We ran PBE on C40 NbSi2 [P6422] and found that its a-axis length is 4.812 Å, its c is 6.611 Å, its density ρ is 5.601 g/cm3, its average nearest-neighbor distance ⟨d_NN⟩ is 2.589 Å and its min. internuclear distance is 2.573 Å. In the lab, NbSi2 (P6422) shows a = 4.791, c = 6.588 Å (CrSi2 type) and a density of 5.72 g/cm³ (C40, X-ray density). We ran PBEsol on W4Ge3Si5 [Pm] and found that its a-axis length is 4.594 Å, its b lattice parameter is 4.590 Å and its c is 7.957 Å. When substitutional Cd on the In site (site 2 of 3) in Al2In3AsSb4 [Cm] (1 out of 9) is calculated with PBE, the a-axis length is 14.96 Å, the b lattice parameter is 4.440 Å, the c is 11.05 Å, the average distance from the dopant site to its 4 nearest neighbors is 2.790 Å and the atomic volume change ΔΩ/Ω_0 is -0.923 %. We ran PBE+D3(BJ) on W3S4Se2 [Cm] and found that its a-axis length is 15.42 Å, its b lattice parameter is 3.199 Å, its c is 7.198 Å, its density ρ is 8.475 g/cm3, its average nearest-neighbor distance ⟨d_NN⟩ is 2.434 Å and its ∠(a, c) of the conventional cell is 112.4 deg. When substitutional Mn on the Cr site in GaCr3 [Pm-3n] (1 out of 24) is calculated with PBEsol (remark: doubtful), the a-axis length is 4.531 Å, the average distance from the dopant site to its 14 nearest neighbors is 2.631 Å and the atomic volume change ΔΩ/Ω_0 is -0.243 %. We ran PBE on SnMg4Si3N8 [C2] and found that its a-axis length is 6.646 Å, its b lattice parameter is 8.403 Å and its c is 6.655 Å. When Nb2LaKO6 [P4/mmm] is calculated with r²SCAN, the a-axis length is 4.046 Å, the c is 8.012 Å, the density ρ is 5.822 g/cm3, the average nearest-neighbor distance ⟨d_NN⟩ is 2.170 Å and the average distance between La and its 12 nearest neighbours is 2.782 Å. When substitutional Ge on the Al site in AlBN2 [R3m] (1 out of 7) is calculated with r²SCAN, the a-axis length is 2.851 Å, the c is 14.04 Å, the average distance from the dopant site to its 4 nearest neighbors is 1.834 Å and the atomic volume change ΔΩ/Ω_0 is 0.397 %.